First-principles data

Calculations on the initial uptake of MoCl5 after the inhibitor acetylacetone (enol) (100 Pa; a full layer wherever it stays) on bare Co(0001) versus amorphous SiO2 with 4.1 OH per nm² (precursor at 10 Pa) with transition-state theory on rev-vdW-DF2//r²SCAN+rVV10 (no better than guessing on published processes) (remark: this method missed its lab check on sticking probabilities; first steps on ideal surfaces, not a film's selectivity; one patch of a glass that a learned potential made; the limits are for a further step that takes 1 s or no time; the slab has a lower form; this approach missed its lab check on selectivity; uptake on Co(0001) is rough; uptake on SiO2 may be too low) yield a lower bound on log10(r<sub>uptake</sub> on Co(0001) / r<sub>uptake</sub> on SiO<sub>2</sub>) at 250 °C of -6.4, a lower bound on log10(r<sub>uptake</sub> on Co(0001) / r<sub>uptake</sub> on SiO<sub>2</sub>) at 400 °C of -7.6, an upper limit of log10 of the uptake rate on Co(0001) over that on SiO<sub>2</sub> at 250 °C of 1.7 and an upper limit of log10 of the uptake rate on Co(0001) over that on SiO<sub>2</sub> at 400 °C of 1.4.